Simulation summary

- CuPbO$_2$ (P4/mmm): GGA-PBEsol density of states within about 0.2 eV of the Fermi level 0.343 states/eV per atom, mean Fermi velocity 4.577 10⁵ m/s, shear modulus (Hill average) 49.32 GPa, Young's modulus (Hill average) 130.7 GPa, elastic constant C11 242.2 GPa, elastic constant C12 132.6 GPa
- hcp hafnium, at p = 1.5 GPa: GGA-PBE density of states within about 0.2 eV of the Fermi level 0.790 states/eV per atom, mean Fermi velocity 3.644 10⁵ m/s
- AuMn (Pm$\bar{3}$m): GGA-PBEsol (remark: not the ground state) density of states within about 0.2 eV of the Fermi level 0.608 states/eV per atom, mean Fermi velocity 6.208 10⁵ m/s, spin polarisation near the Fermi level -48.35 %, largest spin moment on one atom 3.729 μB [expt.: AuMn (phase not stated): ordered moment 4.6 μB (for Mn, neutron diffraction)]
- PdFe$_6$Mn (P4/mmm): GGA-PBEsol density of states within about 0.2 eV of the Fermi level 1.159 states/eV per atom, spin polarisation near the Fermi level 7.87 %, largest spin moment on one atom 2.424 μB
- HgPbO3 (R32), +1% biaxial strain in the (0001) plane: r²SCAN (remark: doubtful) density of states within about 0.2 eV of the Fermi level 0.091 states/eV per atom
- BiVSe4 (P-6m2): MS2 density of states within about 0.2 eV of the Fermi level 0.448 states/eV per atom, spin polarisation near the Fermi level 21.58 %, largest spin moment on one atom 1.201 μB
- Nb2CoCuSn2 (P3m1), +4.5% uniaxial strain along [1-100], other dimensions held: GGA-PBE density of states within about 0.2 eV of the Fermi level 0.893 states/eV per atom, energy relative to the unstrained cell 20.90 meV/atom, uniaxial stress, positive in tension 7.800 GPa
- RuHgP$_2$ (R3m), at p = 6 GPa: rev-vdW-DF2 density of states within about 0.2 eV of the Fermi level 0.748 states/eV per atom, mean Fermi velocity 3.969 10⁵ m/s
- LaAgZn (P-6m2), +2% uniaxial strain along [11-20], other dimensions held: revPBE+D3(BJ) density of states within about 0.2 eV of the Fermi level 0.599 states/eV per atom, energy relative to the unstrained cell 3.541 meV/atom, uniaxial stress, positive in tension 2.398 GPa
- AlIn$_3$N$_2$Sb$_2$ (Cmm2): GGA-PBE density of states within about 0.2 eV of the Fermi level 0.278 states/eV per atom
- Sn5Ge3 (Cm): rev-vdW-DF2 density of states within about 0.2 eV of the Fermi level 0.097 states/eV per atom
- Ni2AsBi (P-6m2), -1.5% biaxial strain in the (0001) plane: GGA-PBE density of states within about 0.2 eV of the Fermi level 0.583 states/eV per atom, mean Fermi velocity 5.692 10⁵ m/s